Computed values

According to r2SCAN+rVV10, the (210) surface of RhPS (space group #198) has a surface energy of 2.01 J/m².